Calculated properties

formula  symmetry  system  theory  remark  density of states within about 0.2 eV of the Fermi level [states/eV per atom]
(100) BaPd2InGe surface  No. 129  9.0 Å slab  HSEsol  doubtful  0.609